DFT results

At the optB88-vdW level, silicon monotelluride in #160 shows a volume of 26.4 Å³/atom.